DFT results

α-cristobalite SiO2(101) with a single-silanol density of 4.9 nm⁻², band of the O-H stretch of OH bonded to Si (one mode per cell) at the reacting site before the step Zr-O-H* + HfCl4 → Zr-O-HfCl3* + HCl (earlier: ZrCl4 binds at O-H and loses Cl as HCl, then H2O replaces the grafted group's Cl with OH, releasing HCl (three times)), 1.6 nm² supercell
functional: DFT (PBEsol)
remark: not checked against measurements; rough, from few k-points
infrared intensity (per cell, summed over both in-plane directions): 200 km/mol